With r2SCAN, we obtain for Zr$_{2}$Hf$_{3}$O$_{10}$ in R$\bar{3}$m, rhombohedral a hole mass (harmonic mean over directions) of 0.713 m_e.